Calculations on I-42d CdGeAs2(101) on I-42d CdSnP2(101), fit 2 with r2SCAN+rVV10 with dielectric-dependent hybrid r2SCAN band edges (remark: not checked against measurements) yield a valence-band offset (CdGeAs₂ minus CdSnP₂) of 0.40 eV and a conduction-band offset (CdGeAs₂ minus CdSnP₂) of -0.43 eV. Calculations on Li₂ZrF₆(101̄0)/HgCdO₂(111̄) with r2SCAN+rVV10 with HSE06 band edges yield a valence-band offset (Li₂ZrF₆ minus HgCdO₂) of -4.56 eV and a conduction-band offset (Li₂ZrF₆ minus HgCdO₂) of 2.58 eV. Calculations on P3121 Te(10-10) on F-43m NbRuSb(110) with r2SCAN+rVV10 with HSE06 band edges yield a valence-band offset (Te minus NbRuSb) of 0.66 eV and a conduction-band offset (Te minus NbRuSb) of 0.08 eV. With r2SCAN+rVV10 with HSE06 band edges, we obtain for AgSbF₆(110)/AlGaAs₂(112) [zincblende (110)] a valence-band offset (AgSbF₆ minus AlGaAs₂) of -2.61 eV and a conduction-band offset (AgSbF₆ minus AlGaAs₂) of -1.02 eV. Calculations on I-42d AgInSe2(110) on I-42d AgGaTe2(110) with HSE06 (remark: not checked against measurements) yield a valence-band offset (AgInSe₂ minus AgGaTe₂) of -0.59 eV and a conduction-band offset (AgInSe₂ minus AgGaTe₂) of -0.76 eV. With HSE06, we obtain for Pnma LaGaO3(100) on Pm-3m SrTiO3(110) (remark: this method missed its lab check) a valence-band offset (LaGaO₃ minus SrTiO₃) of -0.23 eV and a conduction-band offset (LaGaO₃ minus SrTiO₃) of 1.97 eV. Calculations on F-43m ZnTe(110) on I-42d AgAlTe2(110), fit 2 with r2SCAN+rVV10 (remark: this method missed its lab check) yield a valence-band offset (ZnTe minus AgAlTe₂) of -0.14 eV and a conduction-band offset (ZnTe minus AgAlTe₂) of -0.14 eV. With r2SCAN+rVV10 with HSE06 band edges, we obtain for CuCl(100)/AlGa₃N₄(010) [wurtzite (11-20)] a valence-band offset (CuCl minus AlGa₃N₄) of 1.28 eV and a conduction-band offset (CuCl minus AlGa₃N₄) of -0.09 eV. Calculations on CdSnP₂(110)/InGaAs₂(100) [zincblende (110)] with r2SCAN+rVV10 with HSE06 band edges (remark: not checked against measurements) yield a valence-band offset (CdSnP₂ minus InGaAs₂) of -0.48 eV and a conduction-band offset (CdSnP₂ minus InGaAs₂) of 0.16 eV. Calculations on I4/mmm Sr4As2O(101) on P-3m1 Ge2Sb2Te5(0001) with r2SCAN+rVV10 with HSE06 band edges yield a valence-band offset (Sr₄As₂O minus Ge₂Sb₂Te₅) of -0.11 eV and a conduction-band offset (Sr₄As₂O minus Ge₂Sb₂Te₅) of 1.30 eV. With HSE06, we obtain for F-43m CdS(100) on F-43m CuBr(100), fit 2 (remark: not checked against measurements) a valence-band offset (CdS minus CuBr) of -1.58 eV and a conduction-band offset (CdS minus CuBr) of -1.65 eV. With r2SCAN+rVV10 with HSE06 band edges, we obtain for AlP(110)/Y₂O₃(110) a valence-band offset (AlP minus Y₂O₃) of 3.08 eV and a conduction-band offset (AlP minus Y₂O₃) of -0.33 eV.